Calculated properties

At the r2SCAN+rVV10 level, Fr4HfSe4 [I-42m] shows an average Fr Bader charge of 0.79 e, an average Hf Bader charge of 1.93 e and an average Se Bader charge of -1.27 e.
According to r²SCAN, Al2HgMg3Y2Gd [Amm2, #38] has an average Gd Bader charge of 1.27 e, an average Y Bader charge of 1.48 e, an average Mg Bader charge of 1.34 e, an average Hg Bader charge of -3.12 e and an average Al Bader charge of -2.57 e.
According to r2SCAN+rVV10, C14H20O8 [C2, #5] has an average C Bader charge of 0.58 e, an average H Bader charge of 0.05 e and an average O Bader charge of -1.16 e.
At the r²SCAN level, BaNi2Sb2 [I4/mmm] shows an average Ba Bader charge of 1.27 e, an average Ni Bader charge of -0.23 e and an average Sb Bader charge of -0.41 e.
According to r2SCAN+rVV10, CdYCsS3 [Cmcm, #63] has an average Cs Bader charge of 0.83 e, an average Y Bader charge of 2.04 e, an average Cd Bader charge of 0.77 e and an average S Bader charge of -1.21 e.
According to r²SCAN, Ga3CoCa [I4mm, #107] has an average Ca Bader charge of 1.39 e, an average Co Bader charge of -0.63 e and an average Ga Bader charge of -0.25 e.
According to r²SCAN, Ga4Mg2Ba3 [C2/m, #12] has an average Ba Bader charge of 1.12 e, an average Mg Bader charge of 1.07 e and an average Ga Bader charge of -1.38 e.
At the r2SCAN+rVV10 level, C8H14N4NiO8 [C2/c] shows an average Ni Bader charge of 1.32 e, an average C Bader charge of 0.93 e, an average O Bader charge of -1.26 e, an average N Bader charge of -1.33 e and an average H Bader charge of 0.47 e.
At the r2SCAN+rVV10 level, Sr2LiRbI6 [R3, #146] shows an average Rb Bader charge of 0.82 e, an average Li Bader charge of 0.92 e, an average Sr Bader charge of 1.55 e and an average I Bader charge of -0.81 e.
According to r²SCAN, Na4In3AlS8 [R-3m] has an average Na Bader charge of 0.86 e, an average In Bader charge of 1.46 e, an average Al Bader charge of 2.33 e and an average S Bader charge of -1.27 e.
According to r²SCAN, IrRhW [P21/m, #11] has an average W Bader charge of 0.98 e, an average Rh Bader charge of -0.34 e and an average Ir Bader charge of -0.64 e.
According to r²SCAN, IrNi4Fe [Cmmm, #65] has an average Fe Bader charge of 0.70 e, an average Ni Bader charge of 0.01 e and an average Ir Bader charge of -0.75 e.
At the r²SCAN level, Al9Pt4Y11 [Cmmm, #65] shows an average Y Bader charge of 1.51 e, an average Pt Bader charge of -2.34 e and an average Al Bader charge of -0.81 e.
At the r²SCAN level, PaSc2Co2 [Immm] shows an average Pa Bader charge of 0.18 e, an average Sc Bader charge of 1.41 e and an average Co Bader charge of -1.50 e.
At the r²SCAN level, IrCaK3O6 [R-3c, #167] shows an average K Bader charge of 0.85 e, an average Ca Bader charge of 1.55 e, an average Ir Bader charge of 2.34 e and an average O Bader charge of -1.08 e.
At the r2SCAN+rVV10 level, NaGdCl4 [P-1] shows an average Na Bader charge of 0.90 e, an average Gd Bader charge of 2.11 e and an average Cl Bader charge of -0.75 e.